First-principles data

Calculations on beta-Rb2C2O4 with r²SCAN+rVV10 yield an energy of the self-trapped hole level above the valence band maximum of 3.16 eV and a self-trapping energy E_ST of a hole of 1.24 eV.
Calculations on FeCo4Al3 (P4/mmm) with r²SCAN, from the Fermi surface yield a ⟨ω_p⟩ of 3.84 eV.
With r2SCAN, we obtain for LaRh6AlGe3 (P-6m2) an enthalpy of formation of -0.82 eV per atom.
With r²SCAN+rVV10, we obtain for BaMgPb11 (C2/m) a crystal elongation from the Wulff construction of 1.08, a flatness of the minimum-surface-energy crystal shape of 1.005, an area fraction of the dominant facet family in the Wulff shape of 21 %, a Wulff-averaged surface energy of 0.48 J m-2, an energy of formation of a 5 nm nanocrystal of -0.011 eV per atom and a sphericity (Wulff construction) of 0.96.
With r²SCAN+U+rVV10, we obtain for CuNi3O4 (Cmmm) (remark: the magnetic order is undecided) a total magnetic moment per atom of 0.00 μB per atom.
Measurements on TlInTe2 (I4/mcm) find a band gap of 0.86 eV (indirect). Calculations on tetragonal TlInTe2 (I4/mcm) with HSE06 yield a computed direct gap E_g^dir of 1.20 eV and a computed band gap in the presence of spin-orbit coupling of 0.98 eV.
Calculations on CuGe2As3 (Cc) with r2SCAN (remark: +0.56 eV on another face) yield an O adsorption energy (r2SCAN) of 0.808 eV.
Experimentally, Mg3(PO4)2 (P21/c) has a density of 2.76 g/cm³ (farringtonite, calculated from X-ray cell). Calculations on farringtonite (Mg3(PO4)2) with r2SCAN yield a mass density of 2.77 g/cm³, a formation energy ΔE_cp relative to the most competing phases of -53 meV atom⁻¹ and a cohesive energy per atom of 5.51 eV per atom.
With HSE06, we obtain for RbZnPO4 (P21) a computed energy gap of 5.69 eV.
With r2SCAN, we obtain for V6IrAl (Pm-3) an enthalpy of formation of -0.39 eV per atom.
Calculations on La4Ir2Te (R-3m) with r²SCAN+D4 yield a modulus of rigidity of 21 GPa and an E of 54 GPa.
With r2SCAN, we obtain for Li2Ta4O11 (R-3c) a mass density of 7.43 g/cm³, a formation energy ΔE_cp relative to the most competing phases of 31 meV atom⁻¹ and a cohesive energy per atom of 6.88 eV per atom.
Calculations on ordered Hf3Ge0.875Si0.125O8 (P-42m) with r2SCAN yield a mass density of 9.38 g/cm³, a formation energy ΔE_cp relative to the most competing phases of 18 meV atom⁻¹ and a cohesive energy per atom of 7.15 eV per atom.
Calculations on the (11-1) surface of HfSn15H64 (P1) with r²SCAN+rVV10 yield a surface energy of 0.08 J m-2.
With G0W0 from r²SCAN, we obtain for BiScO3 (C2/c) a computed G0W0 band gap of 4.18 eV.
With DD-r²SCANH with spin-orbit coupling, we obtain for ZnBeS2 (R3m) a computed energy gap of 4.45 eV.